Computed values

We ran PET-OMat-S (machine-learned potential) on Al2 Ni1 Ru1 [P4/mmm, no. 123] ((100) biaxial strain, ε = +3%) and found that its elastic strain energy is 23.18 meV atom⁻¹ and its direction-averaged in-plane stress σ_ip (positive for tension) is 9.035 GPa.
When Ru2CoAgAl6 [Amm2] (at 15 GPa) is calculated with r2SCAN meta-GGA, the distance from Ag to its farthest first-shell neighbor is 3.031 Å and the ΔV/V_0 is -7.413 %.